Simulation summary

- Cd5HgS2Se4 [P1, no. 1]: PET-OMAD-S (machine-learned potential) bulk modulus K 53 GPa
- LaYSc2Zn2In2 [P-4m2, no. 115]: HISS bulk modulus K 63 GPa